First-principles data

| crystal | space group | system | theory | result |
|---|---|---|---|---|
| (100) gallium oxide surface | C2/m | β-gallia-type structure, axes b < c < a, β = 104°, 17.9 Å slab, relaxed in the 1×1 cell, cut between atomic planes 1.83 Å apart, with O outermost on both sides, for the Ga atom 0.89 Å below the outermost atom | r2SCAN | outward displacement from the ideal bulk position 0.08 Å; magnitude of the lateral shift from the unrelaxed bulk position 0.02 Å; Bader effective charge Q 1.90 e; minimum Ga-O distance 1.858 Å |
| nickel monoaluminide | Pm-3m | step running along the [001] direction on the (110) facet, unreconstructed single-layer step, vicinal (430) surface, terrace width 14.2 Å, second most stable edge termination in PBEsol at mid-range chemical potentials, lowest-coordinated atom Ni (CN 8), deficit of 0.5 Al atoms per period relative to bulk and terraces, averaged over Ni atoms with CN 10 (cutoff 2.98 Å) | PBEsol | displacement Δz from the ideal bulk site along the outward normal of the vicinal surface -0.12 Å; mean signed deviation of bond lengths from their bulk values -1.4 %; centre of gravity of the occupied d states referenced to the Fermi energy -1.97 eV |
| iridium | Fm-3m | non-close-packed step running along [11-2] on the (111) surface, unreconstructed monatomic step, vicinal (465) surface, terrace width 13.6 Å, Ir atom with coordination number 6 (cutoff 3.25 Å) | PBEsol | displacement Δz from the ideal bulk site along the outward normal of the vicinal surface -0.16 Å; mean signed deviation of bond lengths from their bulk values -3.3 %; centre of gravity of the occupied d states referenced to the Fermi energy -2.77 eV |
| (11-20) silicon nitride surface | P63/m | β-Si3N4-type structure, 19.0 Å slab, relaxed in the 1×1 cell, a cut that shares one atomic plane's atoms between the two sides, with N outermost on both sides, for the N atom 0.18 Å below the outermost atom | r2SCAN | outward displacement from the ideal bulk position 1.00 Å; magnitude of the lateral shift from the unrelaxed bulk position 1.31 Å; Bader effective charge Q -2.28 e; minimum N-Si distance 1.759 Å |